{"compound": "H interstitial near the Al₂O₃/In₀.₅Ga₀.₅As(110) interface", "system": "8.0 Å into the In0.5Ga0.5As from interface 2, the lower (110) face of In0.5Ga0.5As against Al2O3, bonded to 1 As at charge +1, bonded to 1 Ga at charge -1", "method": "HSE06", "remark": "one site in one model; one charge is only metastable; its depth differs with its charge; this method missed its lab check", "transition level above valence band of In0.5Ga0.5As (+1/0) [eV]": 1.09, "transition level below conduction band of In0.5Ga0.5As (+1/0) [eV]": -0.57, "transition level above valence band of amorphous Al2O3 (+1/0) [eV]": 4.45, "transition level below conduction band of amorphous Al2O3 (+1/0) [eV]": 0.99, "transition level above valence band of In0.5Ga0.5As (+1/-1) [eV]": 0.67, "transition level below conduction band of In0.5Ga0.5As (+1/-1) [eV]": -0.15}
{"compound": "In vacancy near the pseudomorphic In₀.₅Ga₀.₅As/InP(001) interface", "system": "8.1 Å into the In0.5Ga0.5As from interface 1, at a site bonded to 4 As", "method": "HISS", "remark": "one site in one model; one charge is only metastable; the defect moves or rebonds away from this site; not converged with the cell's size; the same calculation in HSE06 missed its lab check", "transition level above valence band of In0.5Ga0.5As (+1/0) [eV]": 1.03}